PBEsol predicts that a (100) slab of La$_3$Pd (space group Pnma) (3.6 Å film) has a work function of 3.02 eV. optB88-vdW gives a (110) slab of GaSn$_2$Sb (space group I$\bar{4}$2d) (4.5 Å film) (remark: doubtful: it includes the strain energy of another functional's geometry) a γ$_{surf}$ of 0.52 J m⁻². r2SCAN gives TaVGe (space group P4/nmm) an electronic density of states near the Fermi level (within about 0.4 eV) of 0.533 states/eV per atom. LDA gives a (001) slab of Al$_2$Ge$_2$O$_7$ (space group C2/c) (9.1 Å film) a CBM depth below vacuum of 4.77 eV. LDA gives a 2D sheet of GeP (space group P$\bar{3}$m1) (2 layers) a CBM depth below vacuum of 4.60 eV. PBEsol gives YPd4Sb2 (space group P42/mnm) a V/N of 18.7 Å^3/atom. r2SCAN predicts that Ti$_7$As$_2$S$_2$ (space group Imm2) has a lattice parameter a of 3.357 Å, a b of 12.97 Å and a c of 7.733 Å. HSE06 predicts that a (100) film of BaMgAsF (about 11 Å thick (on the ordered crystal's own axes), with P for the outermost As) has a calculated band gap of 1.99 eV. r2SCAN predicts that a neutral vacant Lu site (site 1 of 2) in YLu$_2$ScO$_6$ (space group R3) (30-atom cell, from the pure elements) has an E$_{form}$ of 14.13 eV. r2SCAN+SOC gives the (001) surface of ZrPtGa2 (space group Pnma) (9.8 Å film) an electronic density of states near the Fermi level (within about 0.2 eV) of 0.530 states/eV per atom. PET-MAD-S 1.6 (machine-learned potential) gives As-site P in SrPdCuAsSb (space group Cmme) (1 in 6) a substitution energy E$_{sub}$ of 0.03 eV. HSE06 predicts that InAl$_2$AsSb$_2$ (space group P1) has a calculated widest DOS gap near the Fermi level E$_F$ of 0.971 eV and a calculated HOMO-LUMO gap of 0.971 eV. PBEsol predicts that a neutral N vacancy (site 2 of 4) in Ti4NbCN4 (space group R3m) (40-atom cell) has an electronic density of states near the Fermi level (within about 0.4 eV) of 0.377 states/eV per atom. r2SCAN gives a (010) slab of Zr$_2$N$_2$O (space group C2/m) (4.3 Å film) a CBM depth below vacuum of 2.21 eV. vdW-DF3-opt1 predicts that a (001) slab of MnP-type RhSb (9.5 Å film) (remark: doubtful: it includes the strain energy of another functional's geometry) has a γ$_{surf}$ of 1.21 J m⁻². PBEsol gives a neutral Mo vacancy (site 6 of 7) in W2Mo13 (space group P-1) (30-atom cell, Mo-rich) an E$_{form}$ of 3.16 eV. PBEsol predicts that RbPbTlBr6 (space group P312) (remark: without LO-TO splitting) has a maximum zone-center phonon frequency (no LO-TO splitting) of 146 1/cm. r2SCAN gives Nb-site Ir in A15 Nb$_3$Au (1 in 24) a lattice parameter a of 5.203 Å, an average distance from the dopant site to its 14 nearest neighbors of 3.001 Å and a change in average atomic volume of -0.801 %. PBEsol gives NaAcPo$_2$ (space group R$\bar{3}$m) an elastic-constant Debye temperature T$_D$ of 133.6 K. BEEF-vdW predicts that a (010) slab of La$_2$Fe$_2$Al$_2$C (space group C2/m) (8.4 Å film) (remark: doubtful: it includes the strain energy of another functional's geometry) has a γ$_{surf}$ of 1.60 J m⁻². HSE06 gives antiperovskite Ba3SnO (space group Pm-3m) (remark: doubtful: it includes the strain energy of another functional's geometry) an enthalpy of formation of -1.52 eV atom⁻¹. SCAN+rVV10 predicts that Bi substituting for Ge in Pt2Ge (space group I4/mmm) (1 in 8) has an electronic density of states near the Fermi level (within about 0.4 eV) of 0.274 states/eV per atom. r2SCAN+rVV10 predicts that Hg substituting for In in CoPdAu2In (space group P3m1) (1 in 6) has an electronic density of states near the Fermi level (within about 0.4 eV) of 0.454 states/eV per atom, a total spin magnetic moment of the cell of 0.045 μ_B and a maximum spin magnetic moment on a single atom of 2.144 μ_B. r2SCAN+SOC predicts that a neutral vacant Cu site (4-fold site) in Cu$_4$GaP$_{10}$ (space group R3m) (30-atom cell, from the pure elements) (remark: doubtful: it includes the strain energy of another functional's geometry) has an E$_{form}$ of 2.07 eV. HSE06 predicts that Cu-site Cd in Ba$_2$CuZn (space group P6$_3$/mmc) (1 in 8) has an electronic density of states near the Fermi level (within about 0.4 eV) of 0.744 states/eV per atom. r2SCAN gives Cu-site Co in YNi$_3$Cu$_2$ (space group P6/mmm) (1 in 12) (remark: doubtful) a total spin magnetic moment of the cell of 4.124 μ_B. MS0 predicts that Hf$_4$Co$_7$Ge$_6$ (space group Im$\bar{3}$m) has an electronic density of states near the Fermi level (within about 0.4 eV) of 0.520 states/eV per atom. HSE06 gives In-site Rh in Ti$_2$InN MAX phase (1 in 8) an electronic density of states near the Fermi level (within about 0.4 eV) of 0.372 states/eV per atom. r2SCAN+D3(BJ)-ATM gives a (100) slab of ZrSnO$_4$ (space group I$\bar{4}$m2) (4.0 Å film) a CBM depth below vacuum of 4.60 eV. HSE12s gives Zr substituting for Hf (9-fold site) in Hf3CuGa3 (space group C2/m) (1 in 18) an electronic density of states near the Fermi level (within about 0.4 eV) of 0.463 states/eV per atom. evGW0@r2SCAN gives a neutral vacant Sb site (next to 1 Al and 3 Ga) in Ga$_3$AlP$_2$Sb$_2$ (space group Pm) (32-atom cell) a calculated widest DOS gap near the Fermi level E$_F$ of 0.326 eV and a calculated HOMO-LUMO gap of 0.326 eV. r2SCAN predicts that MgHf$_2$Rh$_4$Zn (space group R$\bar{3}$m) has a lattice parameter a of 4.432 Å and a c of 21.72 Å.